ωB97M-V//ωB97X-D3(BJ) run on gaseous Ga(MeCp)Me, name: methyl(methylcyclopentadienyl)gallium finished: Ga 4s character of the added electron's orbital after structural rearrangement of the anion = 35 %, Ga 4p character of the added electron's orbital after structural rearrangement of the anion = 27 %, C 2p character of the added electron's orbital after structural rearrangement of the anion = 26 %, C 2s character of the added electron's orbital after structural rearrangement of the anion = 4 %, excess-electron MO character beyond the occupied free-atom AO shells in the rearranged anion = 4 %, RMS radius of the excess-electron orbital in the rearranged anion = 2.0 Å